Be3Hg5S6Se2 (#156)
functional: PET-OMat-S (machine-learned potential)
shear modulus (Hill average): 17.42 GPa
Young's modulus (Hill average): 47.20 GPa
elastic constant C11: 65.94 GPa
elastic constant C12: 40.31 GPa
elastic constant C13: 41.09 GPa
elastic constant C33: 133.2 GPa

AuC2N3 (#63)
functional: PET-OMAD-S+D3(BJ) (machine-learned potential)
shear modulus (Hill average): 11.51 GPa
Young's modulus (Hill average): 30.59 GPa
Poisson's ratio (Hill average): 0.329

V2Ni3 intermetallic (#139)
functional: PET-OMat-S (machine-learned potential)
shear modulus (Hill average): 79.25 GPa
Young's modulus (Hill average): 209.3 GPa
elastic constant C11: 335.9 GPa
elastic constant C12: 88.68 GPa
elastic constant C13: 149.1 GPa
elastic constant C33: 302.4 GPa

MgTiTeO6 (#149)
functional: SevenNet-l3i5 (machine-learned potential)
shear modulus (Hill average): 51.07 GPa
Young's modulus (Hill average): 131.7 GPa
elastic constant C11: 229.7 GPa
elastic constant C12: 105.0 GPa
elastic constant C13: 49.54 GPa
elastic constant C33: 129.4 GPa

W3Mo3Al2 (P-4m2)
functional: PET-OMat-S (machine-learned potential)
shear modulus (Hill average): 53.57 GPa
Young's modulus (Hill average): 148.9 GPa
elastic constant C11: 333.7 GPa
elastic constant C12: 144.2 GPa
elastic constant C13: 195.7 GPa
elastic constant C33: 283.2 GPa

manganese rhenium gallium silicide Mn3ReGa4Si4 (#107)
functional: PET-OMat-S (machine-learned potential)
shear modulus (Hill average): 108.7 GPa
Young's modulus (Hill average): 268.6 GPa
highest zone-centre vibration of the computed cell: 445.1 cm⁻¹
energy of mixing from ReGaSi and MnGaSi in the P4/nmm structure: 16.94 meV/atom
Poisson's ratio (Hill average): 0.236
longitudinal speed of sound in a polycrystal: 6.284 km/s

MgHfCu2Ga2 (P-3m1)
functional: PET-OMAD-S (machine-learned potential)
shear modulus (Hill average): 51.45 GPa
Young's modulus (Hill average): 128.2 GPa
elastic constant C11: 195.9 GPa
elastic constant C12: 55.21 GPa
elastic constant C13: 36.74 GPa
elastic constant C33: 129.0 GPa

Hg3STe2 (#36)
functional: PET-OMAD-S (machine-learned potential)
shear modulus (Hill average): 13.09 GPa
Young's modulus (Hill average): 35.86 GPa
Poisson's ratio (Hill average): 0.370
longitudinal speed of sound in a polycrystal: 2.836 km/s
transverse speed of sound in a polycrystal: 1.288 km/s
elastic Debye temperature: 137.3 K

HfSn3S7Se (#160)
functional: GGA-PBEsol
shear modulus (Hill average): 24.62 GPa
Young's modulus (Hill average): 61.10 GPa
elastic constant C11: 74.51 GPa
elastic constant C12: 21.79 GPa
elastic constant C13: 19.73 GPa

Ca2RuZn6 intermetallic (#164)
functional: SevenNet-l3i5 (machine-learned potential)
shear modulus (Hill average): 16.76 GPa
Young's modulus (Hill average): 45.95 GPa
elastic constant C11: 81.15 GPa
elastic constant C12: 41.47 GPa
elastic constant C13: 51.05 GPa
elastic constant C33: 87.09 GPa

body-centered cubic Sr
functional: PET-OMAD-S (machine-learned potential)
shear modulus (Hill average): 8.05 GPa
Young's modulus (Hill average): 19.63 GPa
energy relative to the fcc structure: 5.16 meV/atom
Poisson's ratio (Hill average): 0.218
experimental value: Sr (Fm-3m): Young's modulus = 15.7 GPa; Sr (α (A1), Fm-3m): shear modulus = 6.03 GPa (298 K), Poisson's ratio = 0.28 (298 K)

HfTa2Al4 intermetallic (#139)
functional: HSE
shear modulus (Hill average): 100.1 GPa
Young's modulus (Hill average): 244.8 GPa
elastic constant C11: 253.5 GPa
elastic constant C12: 110.6 GPa
elastic constant C13: 74.31 GPa
elastic constant C33: 300.3 GPa

lead tin telluride Pb4SnTe5 (#71)
functional: PET-OMat-S (machine-learned potential)
shear modulus (Hill average): 18.15 GPa
Young's modulus (Hill average): 46.79 GPa
Poisson's ratio (Hill average): 0.289
longitudinal speed of sound in a polycrystal: 2.852 km/s
transverse speed of sound in a polycrystal: 1.553 km/s
elastic Debye temperature: 157.7 K

Li2Ga2S3Se (#5)
functional: PET-OMAD-S (machine-learned potential)
shear modulus (Hill average): 19.94 GPa
Young's modulus (Hill average): 51.82 GPa
Poisson's ratio (Hill average): 0.300
longitudinal speed of sound in a polycrystal: 4.573 km/s
transverse speed of sound in a polycrystal: 2.446 km/s
elastic Debye temperature: 297.4 K

Ca5STe4 (I-4m2)
functional: PET-OMAD-S (machine-learned potential)
remark: doubtful: the cell is unstable against strain in DFT
shear modulus (Hill average): 6.54 GPa
Young's modulus (Hill average): 18.07 GPa
elastic constant C11: 50.55 GPa
elastic constant C12: 38.52 GPa
elastic constant C13: 20.47 GPa
elastic constant C33: 20.04 GPa

tin zinc sulfide SnZnS2 (#164)
functional: GGA-PBEsol
shear modulus (Hill average): 29.25 GPa
Young's modulus (Hill average): 77.35 GPa
elastic constant C11: 104.5 GPa
elastic constant C12: 41.27 GPa
elastic constant C13: 53.56 GPa
elastic constant C33: 167.4 GPa